First-principles data

formula	symmetry	case	method	result
Ca6SiGeO2	#123	-	DFT (r2SCAN)	elastic constant C33 142.4 GPa; elastic constant C44 54.22 GPa; Poisson's ratio (Hill average) 0.169; longitudinal speed of sound in a polycrystal 6.862 km/s; transverse speed of sound in a polycrystal 4.331 km/s; elastic Debye temperature 515.0 K
Hf2Ni2GaBi	P-4m2	on the lattice of Hf2Pt2GaBi	DFT (r2SCAN)	elastic constant C33 140.4 GPa; elastic constant C44 50.43 GPa; Poisson's ratio (Hill average) 0.185; longitudinal speed of sound in a polycrystal 3.681 km/s; transverse speed of sound in a polycrystal 2.289 km/s; elastic Debye temperature 272.7 K
BeAg2SnS4	#121	-	DFT (PBEsol)	elastic constant C33 105.0 GPa; elastic constant C44 28.57 GPa; Poisson's ratio (Hill average) 0.356; longitudinal speed of sound in a polycrystal 4.572 km/s; transverse speed of sound in a polycrystal 2.160 km/s; elastic Debye temperature 264.4 K
Zr2CoNiSb2	#115	-	DFT (r2SCAN)	elastic constant C33 264.4 GPa; elastic constant C44 65.91 GPa; Poisson's ratio (Hill average) 0.269; longitudinal speed of sound in a polycrystal 5.481 km/s; transverse speed of sound in a polycrystal 3.081 km/s; elastic Debye temperature 383.7 K
Sc4GaC2Bi	P-6m2	-	DFT (r2SCAN)	elastic constant C33 179.3 GPa; elastic constant C44 49.97 GPa; Poisson's ratio (Hill average) 0.238; longitudinal speed of sound in a polycrystal 5.641 km/s; transverse speed of sound in a polycrystal 3.309 km/s; elastic Debye temperature 416.6 K
Ta3Nb4	#139	-	DFT (r2SCAN)	elastic constant C33 266.9 GPa; elastic constant C44 40.40 GPa; Poisson's ratio (Hill average) 0.382; longitudinal speed of sound in a polycrystal 4.569 km/s; transverse speed of sound in a polycrystal 1.996 km/s; elastic Debye temperature 255.9 K
ZrVCu2Sn4	P4mm	-	DFT (PBEsol)	elastic constant C33 156.9 GPa; elastic constant C44 37.39 GPa; Poisson's ratio (Hill average) 0.313; longitudinal speed of sound in a polycrystal 4.505 km/s; transverse speed of sound in a polycrystal 2.350 km/s; elastic Debye temperature 296.2 K
Ag2LiSbSe4	#121	-	DFT (r2SCAN)	elastic constant C33 51.04 GPa; elastic constant C44 16.30 GPa; Poisson's ratio (Hill average) 0.372; longitudinal speed of sound in a polycrystal 3.154 km/s; transverse speed of sound in a polycrystal 1.423 km/s; elastic Debye temperature 158.8 K
LaKF4	#123	-	DFT (PBEsol)	elastic constant C33 77.57 GPa; elastic constant C44 21.58 GPa; Poisson's ratio (Hill average) 0.286; longitudinal speed of sound in a polycrystal 4.797 km/s; transverse speed of sound in a polycrystal 2.625 km/s; elastic Debye temperature 340.1 K
La2CoIn8	#123	-	DFT (r2SCAN)	elastic constant C33 111.8 GPa; elastic constant C44 33.87 GPa; Poisson's ratio (Hill average) 0.260; longitudinal speed of sound in a polycrystal 3.811 km/s; transverse speed of sound in a polycrystal 2.172 km/s; elastic Debye temperature 246.6 K
SiSb4Se7	#164	-	BEEF-vdW	elastic constant C33 11.97 GPa; elastic constant C44 5.76 GPa; Poisson's ratio (Hill average) 0.215
La3Te4	R-3m	-	rVV10	elastic constant C33 40.55 GPa; elastic constant C44 9.61 GPa; Poisson's ratio (Hill average) 0.322
NaScS2	P63/mmc	-	DFT (PBEsol)	elastic constant C33 95.66 GPa; elastic constant C44 21.24 GPa; Poisson's ratio (Hill average) 0.263; longitudinal speed of sound in a polycrystal 5.946 km/s; transverse speed of sound in a polycrystal 3.370 km/s; elastic Debye temperature 412.0 K
La6CoSn2	#189	-	DFT (PBEsol)	elastic constant C33 63.59 GPa; elastic constant C44 19.90 GPa; Poisson's ratio (Hill average) 0.344; longitudinal speed of sound in a polycrystal 3.201 km/s; transverse speed of sound in a polycrystal 1.563 km/s; elastic Debye temperature 170.1 K
CdI2-type HfS2	-	-	r2SCAN+D3(BJ)	elastic constant C33 37.91 GPa; elastic constant C44 10.23 GPa; Poisson's ratio (Hill average) 0.216
Sc5As4S	#139	-	DFT (PBEsol)	elastic constant C33 224.8 GPa; elastic constant C44 46.26 GPa; Poisson's ratio (Hill average) 0.234; longitudinal speed of sound in a polycrystal 6.088 km/s; transverse speed of sound in a polycrystal 3.590 km/s; elastic Debye temperature 441.7 K